Computed values

| crystal | symmetry | case | functional | remark | result |
|---|---|---|---|---|---|
| LiAgZnIn | F-43m | - | HSE12 | - | density of states N(E) averaged over approximately EF ± 0.2 eV 0.205 states/eV per atom; Fermi velocity averaged over the Fermi surface 15.09 10⁵ m/s; VRH shear modulus G 20.03 GPa; isotropic Young's modulus in the Voigt–Reuss–Hill (VRH) scheme 53.97 GPa; elastic stiffness c11 63.22 GPa; elastic stiffness c12 56.80 GPa |
| MgMn2Au3 | P4/mmm | - | PBEsol+SOC | not the ground state | density of states N(E) averaged over approximately EF ± 0.2 eV 0.464 states/eV per atom; maximum spin magnetic moment on a single atom 3.902 Bohr magnetons; highest atom-resolved orbital moment mL in absolute value 0.036 Bohr magnetons |
| PtSbTe | Pmn21 | - | BLYP | - | density of states N(E) averaged over approximately EF ± 0.2 eV 0.534 states/eV per atom |
| ZrTiNSe | P-6m2 | - | DFT-HSE06 | - | density of states N(E) averaged over approximately EF ± 0.2 eV 0.338 states/eV per atom |
| ZrIr2SSe5 | Cm | - | r2SCAN+rVV10 | - | density of states N(E) averaged over approximately EF ± 0.2 eV 0.468 states/eV per atom |
| Hf3Te2 | I4/mmm | - | DFT (LDA) | - | density of states N(E) averaged over approximately EF ± 0.2 eV 0.528 states/eV per atom |
| PdF3 | R-3c | +1.8% shear strain between [1-100] and [11-20] | DFT-HSE06 | - | density of states N(E) averaged over approximately EF ± 0.2 eV 0.349 states/eV per atom |
| MgPt5P | P4/mmm | - | r2SCAN+SOC | - | density of states N(E) averaged over approximately EF ± 0.2 eV 0.411 states/eV per atom |